ordered Ge0.875Si0.125 in P3m1, neutral Si antisite on the Ge site (site 5 of 7), 32-atom host supercell by GFN1-xTB (tight binding) -> computed gap between filled and empty levels 0.097 eV
GeSb2Se2Te2, P substituting for Te (site 1 of 2) in a sheet, 1 in 8 by SevenNet-0 (machine-learned potential) (remark: doubtful: it includes the strain energy of another functional's geometry) -> substitution energy 0.67 eV
Sn3S2Se4 in C2/m, isolated sheet, 2-layer slab by PBE+rVV10L -> electron affinity 5.28 eV
ZnSiN2 in P3m1, (11-20) facet, film 7.6 angstroms in thickness by r2SCAN -> computed smallest direct gap 1.406 eV
Ta3WMo2 in Amm2 by PBE (remark: doubtful: it includes the strain energy of another functional's geometry) -> energy of mixing from W2Mo and Ta2Mo in the Fmmm structure -33.75 meV/atom
TiNi2Al3 in P-3m1, (10-10) facet, film 9.7 angstroms in thickness by r²SCAN+rVV10 -> density of states within about 0.2 eV of the Fermi level 0.690 states/eV per atom
MoSi2C3 in Imm2, (0 1 0) facet, film 9.7 angstroms in thickness by LDA (remark: doubtful: it includes the strain energy of another functional's geometry) -> surface energy 1.72 J/m2
Ce3ZrO8 in Pm-3m by SevenNet-l3i5 (machine-learned potential) -> energy of formation -3.39 eV/atom